DFT results

| Crystal | Space group | Case | Functional | Remark | Result |
|---|---|---|---|---|---|
| A15 AuNb₃ | - | - | WC | doubtful: the average over energy may be far from the value at the Fermi level itself, and can even change the other way | electronic DOS in a window of about ±0.2 eV centered on the Fermi energy 1.469 states/eV per atom |
| Ni₂CoFe | R3̄m | ε_biax = -0.5% in the (0001) plane | LDA (VWN) | - | electronic DOS in a window of about ±0.2 eV centered on the Fermi energy 1.129 states/eV per atom; ⟨vF⟩ 2.941 10⁵ m/s; degree of spin polarisation around EF -56.49 %; maximum spin magnetic moment on a single atom 2.203 μB |
| W₃NbSi₄ | Pmm2 | using the ZrW₃Si₄ cell parameters | BLYP | - | electronic DOS in a window of about ±0.2 eV centered on the Fermi energy 0.516 states/eV per atom |
| SnCdSbCl | Amm2 | - | TPSS | - | electronic DOS in a window of about ±0.2 eV centered on the Fermi energy 0.285 states/eV per atom; ⟨vF⟩ 7.650 10⁵ m/s |
| WHfS2Te2 | P-6m2 | -3% biaxial strain in the (0001) plane | rev-vdW-DF2 | - | electronic DOS in a window of about ±0.2 eV centered on the Fermi energy 0.535 states/eV per atom; strain energy per atom 25.09 meV atom⁻¹ |
| SnGeSi | P3m1 | uniaxial [112̄0] strain of -3% | PBE+D3(BJ) | - | electronic DOS in a window of about ±0.2 eV centered on the Fermi energy 0.049 states/eV per atom; strain energy per atom 6.987 meV atom⁻¹; σ_uniaxial (tensile > 0) -2.886 GPa |
| Cr4ZnGeC2 | P-6m2 | - | TPSS | - | electronic DOS in a window of about ±0.2 eV centered on the Fermi energy 0.797 states/eV per atom |
| PtCo₃Fe₄ | Cmmm | uniaxial [010] strain of +2% | WC | - | electronic DOS in a window of about ±0.2 eV centered on the Fermi energy 1.004 states/eV per atom; degree of spin polarisation around EF -68.83 %; maximum spin magnetic moment on a single atom 2.822 μB |
| Co2HfPt2 | I4/mmm | - | r2SCAN+rVV10 | - | electronic DOS in a window of about ±0.2 eV centered on the Fermi energy 0.616 states/eV per atom; degree of spin polarisation around EF -34.46 %; maximum spin magnetic moment on a single atom 1.933 μB |
| CuHfTiBi3 | Pmm2 | +2.25% shear strain between [001] and [100] | PBE | - | electronic DOS in a window of about ±0.2 eV centered on the Fermi energy 0.703 states/eV per atom |
| TaHfN₂ | P6̄m2 | - | PBEsol | - | electronic DOS in a window of about ±0.2 eV centered on the Fermi energy 0.331 states/eV per atom; ⟨vF⟩ 4.877 10⁵ m/s |
| B2 AlTi | Pm3̄m | - | PBE | - | electronic DOS in a window of about ±0.2 eV centered on the Fermi energy 1.192 states/eV per atom; ⟨vF⟩ 2.599 10⁵ m/s; ΔE relative to P6̄m2 -10.39 meV atom⁻¹ |